DFT results

Task: estimate the vdW-DF-cx result for a neutral Cu vacancy in AgCu2Al4 (space group R-3m) (28-atom cell, from the pure elements) (remark: doubtful: it includes the strain energy of another functional's geometry).
Answer: formation energy 0.94 eV

Task: estimate the PBEsol result for an Al_{i}⁰ center in tetragonal BaZnAl3 (space group I4mm) (45 atoms per supercell, pure elements as reference).
Answer: formation energy 1.55 eV

Task: estimate the HSE06 result for a H_{i}⁰ center in rhombohedral CdCrF6 (space group R-3) (32 atoms per supercell, pure elements as reference) (remark: doubtful: it includes the strain energy of another functional's geometry).
Answer: formation energy -1.22 eV

Task: estimate the PET-OMat-S (machine-learned potential) result for a Va_{Se}⁰ center (next to 1 Ga and 3 Mn) in tetragonal CuMn4GaSe8 (space group I-4m2) (28 atoms per supercell, pure elements as reference).
Answer: formation energy 1.59 eV

Q: What does HSE06 give for a neutral vanadium-on-bismuth antisite defect (site 2 of 2) in triclinic Bi4V2O11 (space group P-1) (34 atoms per supercell, pure elements as reference)?
A: The formation energy is -3.09 eV.

Task: estimate the PBEsol result for a Va_{As}⁰ center (site 3 of 5) in monoclinic In2Ga4PAs5 (space group Cm) (36 atoms per supercell, pure elements as reference).
Answer: formation energy 3.32 eV

Q: What does LDA give for a Ga_{Mg}⁰ center in tetragonal MgScIr4Ga2 (space group P4/mmm) (32 atoms per supercell, pure elements as reference) (remark: doubtful: it includes the strain energy of another functional's geometry)?
A: The formation energy is -0.29 eV.

Task: estimate the optB88-vdW result for a P_{Sb}⁰ center in tetragonal In4P2AsSb (space group P-4m2) (32 atoms per supercell, pure elements as reference) (remark: doubtful: it includes the strain energy of another functional's geometry).
Answer: formation energy -0.57 eV

Task: estimate the PET-MAD-S 1.6 (machine-learned potential) result for a Va_{As}⁰ center (site 2 of 4) in monoclinic Ga6NAs4Sb (space group Cm) (36 atoms per supercell, pure elements as reference).
Answer: formation energy 2.04 eV

Q: What does vdW-DF-cx give for a Va_{Sc}⁰ center (site 3 of 3) in tetragonal Sc6InAlN8 (space group P-42m) (32 atoms per supercell, pure elements as reference) (remark: doubtful: it includes the strain energy of another functional's geometry)?
A: The formation energy is 10.74 eV.

Q: What does PET-OMat-S (machine-learned potential) give for a Va_{Al}⁰ center in rhombohedral Hf2Ti3Al2C3 (space group R-3m) (40 atoms per supercell, pure elements as reference)?
A: The formation energy is 2.52 eV.

Task: estimate the BEEF-vdW result for a Va_{Ti}⁰ center (site 1 of 3) in tetragonal Ti5MoCo4 (space group P4/mmm) (40 atoms per supercell, pure elements as reference).
Answer: formation energy 2.30 eV

Task: estimate the r2SCAN result for a Ba_{i}⁰ center in tetragonal Ba3In2O5Se (space group P4/mmm) (33 atoms per supercell, pure elements as reference).
Answer: formation energy 4.30 eV

Task: estimate the PBEsol result for a Rh_{Ti}⁰ center in cubic TiRhCo4 (space group F-43m) (24 atoms per supercell, pure elements as reference) (remark: doubtful).
Answer: formation energy 1.81 eV

Task: estimate the HSE06 result for a Va_{Mn}⁰ center in monoclinic RaMn2O3 (space group C2/m) (36 atoms per supercell, pure elements as reference).
Answer: formation energy 2.25 eV

Task: estimate the rMS-RPBEl result for a C_{Al}⁰ center (next to 6 Al and 6 Hf) in trigonal Hf3NbAl2C2 (space group P3m1) (32 atoms per supercell, pure elements as reference) (remark: doubtful: it includes the strain energy of another functional's geometry).
Answer: formation energy 3.39 eV

Task: estimate the PBEsol result for a Va_{Pb}⁰ center (site 6 of 6) in monoclinic Pb3SnS3Se (space group Cm) (48 atoms per supercell, pure elements as reference).
Answer: formation energy 1.58 eV

Q: What does HSE06 give for a Va_{Mo}⁰ center (site 2 of 4) in triclinic Mo4SSe5Te2 (space group P1) (24 atoms per supercell, pure elements as reference) (remark: doubtful: it includes the strain energy of another functional's geometry)?
A: The formation energy is 4.39 eV.

Q: What does MACE-MPA-0 (machine-learned potential) give for a Va_{Rh}⁰ center (4-fold site) in hexagonal SrRh6SbAs3 (space group P-6m2) (33 atoms per supercell, pure elements as reference)?
A: The formation energy is 0.66 eV.

Q: What does r2SCAN+SOC give for a H_{i}⁰ center in trigonal Y3GeTe2 (space group P-3m1) (24 atoms per supercell, pure elements as reference)?
A: The formation energy is 0.06 eV.

Task: estimate the HSE06 result for a Va_{Ga}⁰ center (6-fold site) in orthorhombic MnFe6Ga6 (space group Immm) (26 atoms per supercell, pure elements as reference) (remark: doubtful: it includes the strain energy of another functional's geometry).
Answer: formation energy 3.16 eV

Task: estimate the SevenNet-0 (machine-learned potential) result for a neutral F interstitial in NaSnGaF6 (space group P312) (27-atom cell, from the pure elements).
Answer: formation energy -1.45 eV

Task: estimate the r2SCAN result for a Mg_{i}⁰ center in orthorhombic Mg3CdZn2O6 (space group C222) (24 atoms per supercell, pure elements as reference).
Answer: formation energy 2.46 eV

Task: estimate the HSE06 result for a Va_{Te}⁰ center (site 4 of 4) in trigonal Cd3STe2 (space group P3m1) (48 atoms per supercell, pure elements as reference) (remark: doubtful: it includes the strain energy of another functional's geometry).
Answer: formation energy 2.94 eV

Task: estimate the PBEsol result for a Va_{Mo}⁰ center (site 1 of 5) in tetragonal WMo14Al (space group P4/mmm) (32 atoms per supercell, pure elements as reference).
Answer: formation energy 4.08 eV

Task: estimate the TM result for a neutral Ag vacancy in Ni2AgTe3 (space group P-3m1) (36-atom cell, from the pure elements) (remark: doubtful: it includes the strain energy of another functional's geometry).
Answer: formation energy 0.46 eV

Task: estimate the MACE-MPA-0 (machine-learned potential) result for a neutral Se-on-B antisite in K2B2Se7 (space group P-1) (44-atom cell, from the pure elements).
Answer: formation energy 1.77 eV

Task: estimate the HSE06 result for an O_{i}⁰ center in tetragonal TiNbPdZn (space group P4mm) (32 atoms per supercell, pure elements as reference) (remark: doubtful: it includes the strain energy of another functional's geometry).
Answer: formation energy -4.37 eV

Task: estimate the PBEsol result for a Va_{Cd}⁰ center in tetragonal CdHg2S3 (space group I-4m2) (30 atoms per supercell, pure elements as reference).
Answer: formation energy 3.45 eV

Q: What does SCAN+rVV10 give for a Va_{S}⁰ center in orthorhombic Cd2OS (space group Cmc21) (32 atoms per supercell, pure elements as reference) (remark: doubtful: it includes the strain energy of another functional's geometry)?
A: The formation energy is 2.22 eV.

Q: What does HSE06 give for a Ga_{In}⁰ center (site 2 of 5) in monoclinic In5Ga3P6As2 (space group Pm) (32 atoms per supercell, pure elements as reference) (remark: doubtful: it includes the strain energy of another functional's geometry)?
A: The formation energy is -0.21 eV.

Q: What does HSE06 give for a neutral Sb vacancy (site 3 of 3) in Ga2Al5As4Sb3 (space group R3m) (42-atom cell, from the pure elements) (remark: doubtful: it includes the strain energy of another functional's geometry)?
A: The formation energy is 3.40 eV.